[DFT-HSE06] orthorhombic NiZrGeSi [Pmn2_1]: energy of formation = -0.58 eV/atom
[DFT-PBEsol] cubic distrontium germanide [Fm-3m]: energy of formation = -0.52 eV/atom
[DFT-PBEsol] cubic Al2NiMo [Fm-3m]: energy of formation = -0.21 eV/atom
[DFT-PBEsol] tetragonal Ag2BeGeS4 [I-42m]: energy of formation = -0.41 eV/atom